Computed values

When LaRhGe3 (I4mm) is calculated with r2SCAN, the reflectance (450 nm) is 52 %, the reflectance (550 nm) is 53 %, the reflectance (633 nm) is 55 % and the reflectance (650 nm) is 55 %.

We ran r2SCAN on TbAl (Pbcm) and found that its reflectance (450 nm) is 49 %, its reflectance (550 nm) is 54 %, its reflectance (633 nm) is 56 % and its reflectance (650 nm) is 57 %.